[DFT-r2SCAN] C at the asymmetric 35.4° grain boundary (1 -4 1)/(-11 -4 5) (Σ27) in bcc Mo, putative ground state, 6.33 solutes/nm² (remark: the solute changed the boundary's structure): closest C-Mo approach = 2.06 angstrom, average net Bader charge per C solute atom = -1.48 e, average volume of the Voronoi polyhedra around the C solute atoms = 10.4 Å3